DFT results

Q: What does transition-state theory on RPBE//r2SCAN+rVV10 give for the etch step (*O)3SiF + HCl(g) → (*O)2SiClF + *OH (HCl breaking the Si-O back bond) on NH₂-terminated α-cristobalite SiO₂(101) at 4.9 NH₂ nm⁻² (cell area 1.63 nm²) (remark: r2SCAN+rVV10 missed its lab check on barriers; the surface is metastable, as it has a lower form)?
A: The log₁₀[r(1 Torr, 25 °C)/s⁻¹] for reaction from the gas phase (r per free site) is -24.7, the log₁₀[r(1 Torr, 250 °C)/s⁻¹] for reaction from the gas phase (r per free site) is -13.2 and the log₁₀[r(1 Torr, 600 °C)/s⁻¹] for reaction from the gas phase (r per free site) is -6.9.

Q: What does transition-state theory on rev-vdW-DF2//r2SCAN+rVV10 give for the etch step (*Ge)GeCl3 + H2O(g) → *GeH + GeCl3(OH)(g) (H2O breaking the last Ge-Ge back bond) on Ge(111) with a monolayer of H (one on each outermost Ge atom) (cell area 1.25 nm²) (remark: r2SCAN+rVV10 missed its lab check on barriers)?
A: The log₁₀[r(1 Torr, 25 °C)/s⁻¹] for reaction from the gas phase (r per free site) is -28.6, the log₁₀[r(1 Torr, 250 °C)/s⁻¹] for reaction from the gas phase (r per free site) is -15.3, the log₁₀[r(1 Torr, 600 °C)/s⁻¹] for reaction from the gas phase (r per free site) is -8.1, the log₁₀[k(25 °C)/s⁻¹] for reaction from the adsorbed complex is -23.1 and the log₁₀[k(250 °C)/s⁻¹] for reaction from the adsorbed complex is -8.6.